Simulation summary

According to r2SCAN with HSE06 band edges, the Eu_Ag defect in cubic Ag2O (remark: further charges may be stable) has a no. of unpaired electrons for defect charge +2 of 6, a no. of unpaired electrons for defect charge +1 of 7 and a no. of unpaired electrons for defect charge 0 of 8.
At the r2SCAN with HSE06 band edges level, the v_Y defect in monoclinic LaY3O6 (space group C2, #5) (4c site (0.25, 0.03, 0.53)) shows a no. of unpaired electrons for defect charge +3 of 2, a no. of unpaired electrons for defect charge +2 of 1, a no. of unpaired electrons for defect charge 0 of 1, a no. of unpaired electrons for defect charge -1 of 0.00, a no. of unpaired electrons for defect charge -2 of 1 and a no. of unpaired electrons for defect charge -3 of 0.00.
At the r2SCAN with HSE06 band edges level, the Sr_i defect in alpha-SrSiO3 (remark: further charges may be stable) shows a no. of unpaired electrons for defect charge +2 of 0.00 and a no. of unpaired electrons for defect charge +1 of 1.
According to r2SCAN with HSE06 band edges, the O_i defect in layered perovskite Sr2TiO4 has a no. of unpaired electrons for defect charge +1 of 1, a no. of unpaired electrons for defect charge 0 of 0.00 and a no. of unpaired electrons for defect charge -2 of 0.00.
According to r2SCAN with HSE06 band edges, Se on P's site in Cu2P7 (space group C2/m) (site 8j at 0.12 0.34 0.17) has a no. of unpaired electrons for defect charge +1 of 0.00, a no. of unpaired electrons for defect charge 0 of 1 and a no. of unpaired electrons for defect charge -1 of 0.00.
According to r2SCAN+rVV10 with HSE06 band edges, the Ti_Nb defect in tetragonal AgCu2NbSe4 (space group P-42m, #111) has a no. of unpaired electrons for defect charge 0 of 1 and a no. of unpaired electrons for defect charge -1 of 0.00.
According to r2SCAN+rVV10 with HSE06 band edges, the Zr_Sc defect in monoclinic YScSe3 (space group C2/m, #12) (Wyckoff position 2a (0, 0, 0)) has a no. of unpaired electrons for defect charge +1 of 0.00 and a no. of unpaired electrons for defect charge 0 of 1.
According to r2SCAN+rVV10 with HSE06 band edges, the v_Al defect in monoclinic GaAl2Sb3 (space group Cc, #9) (Wyckoff position 4a (0.0, 0.42, 1.0)) (remark: further charges may be stable) has a no. of unpaired electrons for defect charge +1 of 0.00, a no. of unpaired electrons for defect charge -1 of 0.00, a no. of unpaired electrons for defect charge -2 of 1 and a no. of unpaired electrons for defect charge -3 of 0.00.